Simulation summary

crystal, space group, case, theory, remark, result
Cs2CrGe3O9, P-1, -, PBE+U, -, atomic volume 15.8 A^3/atom
K2TaNbO6, P4/mmm, +2.4% uniaxial strain along [001], DFT-PBE, -, calculated minimum direct band gap 1.901 eV
Cu3HgC, Pm-3m, +2.4% biaxial strain in the (001) plane, DFT-PBE, -, atomic volume 13.3 A^3/atom
Na2PdC2, P-3m1, -, DFT-PBEsol, -, lowest zone-center optical phonon frequency (negative if imaginary) 88.94 cm⁻¹
PbMoCSn, P3m1, -, DFT-PBEsol, -, atomic volume 20.4 A^3/atom
ordered CdSe0.5Te0.5, P3m1, -1% biaxial strain in the (11-20) plane, DFT (LDA), doubtful: the gap is so narrow that the bands may be crossed or inverted, calculated band gap 0.08 eV
Ba2Pd4PAs3, P4mm, -, DFT-PBE, -, E_form -0.76 eV per atom
BaCaHf2O6, Pmm2, -, PET-OMat-S+D3(BJ) (machine-learned potential), -, atomic volume 14.2 A^3/atom
Na4IrO4, I4/m, -, revPBE, -, calculated band gap 0.57 eV
V6CN2, P312, -, DFT-PBEsol, -, atomic volume 10.3 A^3/atom
ordered CdSe0.25Te0.75, P4/mmm, -, DFT-PBEsol, -, electronic density of states near the Fermi level (within about 0.2 eV) 0.373 states/eV per atom; isotropic shear modulus μ (Hill approximation) 23.85 GPa; E_VRH 63.03 GPa; elastic tensor component C11 89.97 GPa; elastic tensor component C12 53.19 GPa; elastic tensor component C13 35.92 GPa
NaCl-type SnSe, -, "+1.5% uniaxial strain along [001], other dimensions held", PET-OMat-S (machine-learned potential), -, total energy per atom referenced to zero strain 2.097 meV per atom; uniaxial stress (tension positive) 1.572 GPa